Simulation summary

| Compound | Theory | Energy from the start [eV] |
|---|---|---|
| Si supercell with an additional 1 C, 1 O and 1 H and a net charge of −1 (model 943667) | PBEsol | -0.33 |